Formula  Space group  Functional  Result
ScHfV₂O₆  P1  r2SCAN+U  valence-band hole effective mass at an angle of 3° to c 4.5 m0
NpVI6  P-31m  r2SCAN+U+rVV10  m* of holes parallel to the (001) plane 7.2 m0; mh* (∥ c) 5.0 m0
AgGaSeS  Cc  r2SCAN  mh at 21° to the (100) plane normal 0.34 m0; mh* along b 1.1 m0; valence-band hole effective mass at an angle of 21° to c 1.6 m0
KMgScS₃  P2₁/m  r2SCAN+rVV10  mh at 4° to the (100) plane normal 0.77 m0; mh* along b 2.2 m0; valence-band hole effective mass at an angle of 4° to c 3.7 m0
BeIn₂S₄  I4̄2m  r2SCAN  m* of holes parallel to the (001) plane 2.0 m0; mh* (∥ c) 2.1 m0
Cs₃Rb₄NaBr₈  R3̄m  r2SCAN+rVV10  m* of holes parallel to the (001) plane 3.7 m0; mh* (∥ c) 3.8 m0
ordered Mg₀.₅Zn₀.₅S  P3m1  r2SCAN  m* of holes parallel to the (001) plane 1.1 m0; mh* (∥ c) 3.0 m0
Tm₂H₄S  R3̄m  r2SCAN  m* of holes parallel to the (001) plane 0.099 m0; mh* (∥ c) 1.4 m0